- TiNiZn2(211) surface [Fm-3m], spin-restricted: r2SCAN meta-GGA workfunction 4.28 eV
- PdPb [P63/mmc], (11-20) surface: r2SCAN meta-GGA workfunction 4.19 eV
- hafnium monosulfide(10-11) surface [P6_3/mmc]: r2SCAN meta-GGA workfunction 3.91 eV
- CrB-type YGe(010) surface: r2SCAN meta-GGA workfunction 2.48 eV
- CoPt(100) surface [Pmma]: r2SCAN meta-GGA workfunction 5.13 eV
- niobium dioxide(011) surface [P2_1/c]: r2SCAN meta-GGA workfunction 3.67 eV
- Ti4GeN3(10-12) surface [P6_3/mmc]: r2SCAN+rVV10 workfunction 3.39 eV
- Ca3YO4(001) surface [C2/m]: r2SCAN meta-GGA workfunction 3.12 eV